DFT results

UOs2 (space group Fd-3m); DFT-r2SCAN; states at the Fermi level: 1.27 per eV per atom
Co3Ni (space group P-6m2); DFT-r2SCAN; states at the Fermi level: 0.73 per eV per atom
Y8Rh3Pt2 (space group Cmmm); DFT-r2SCAN; states at the Fermi level: 0.84 per eV per atom
WCr2Al (space group Fm-3m); DFT-r2SCAN; states at the Fermi level: 0.088 per eV per atom
Co3Ir (space group I4/mmm); DFT-r2SCAN; states at the Fermi level: 0.73 per eV per atom
Ba3IrZn2 (space group Pnma); DFT-r2SCAN; states at the Fermi level: 0.77 per eV per atom
Y2Ni2Rh5Zn (space group P4/mbm); DFT-r2SCAN; states at the Fermi level: 0.76 per eV per atom
Sr2Au4Ga3Bi (space group P-4m2); DFT-r2SCAN; states at the Fermi level: 0.44 per eV per atom
La2Pd2Al (space group P4/mbm); DFT-r2SCAN; states at the Fermi level: 0.63 per eV per atom
Zr7In3 (space group C2/m); DFT-r2SCAN; states at the Fermi level: 1.03 per eV per atom
LaNiIr2Al4 (space group R-3m); DFT-r2SCAN; states at the Fermi level: 0.39 per eV per atom
Sr2Pd4Ga3Si (space group P-4m2); DFT-r2SCAN; states at the Fermi level: 0.46 per eV per atom
CaBi(AsO4)2 (space group I-4); DFT-r2SCAN; states at the Fermi level: 0.45 per eV per atom
YbCu3Fe4O12 (space group Im-3); r2SCAN+U; states at the Fermi level: 0.25 per eV per atom
NiRh5In6 (space group P2/m); DFT-r2SCAN; states at the Fermi level: 0.35 per eV per atom
Ac2Sc2Ge2C (space group I4/mmm); DFT-r2SCAN; states at the Fermi level: 0.072 per eV per atom
Mg5Zr (space group P-1); DFT-r2SCAN; states at the Fermi level: 0.60 per eV per atom
Pd5Si (space group Cm); DFT-r2SCAN; states at the Fermi level: 0.51 per eV per atom
PdAuZnAl (space group F-43m); DFT-r2SCAN; states at the Fermi level: 0.26 per eV per atom
K2RhBr2Cl4 (space group I4/mmm); r2SCAN+rVV10; states at the Fermi level: 0.53 per eV per atom
K2BaHgBi2 (space group Pmc2_1); r2SCAN+rVV10; states at the Fermi level: 0.014 per eV per atom
ScPd15Zn4 (space group P4/mmm); DFT-r2SCAN; states at the Fermi level: 0.96 per eV per atom
Pd2CuAu2 (space group C2/m); DFT-r2SCAN; states at the Fermi level: 0.33 per eV per atom
Mn12Fe17 (space group I-43m); DFT-r2SCAN; states at the Fermi level: 0.75 per eV per atom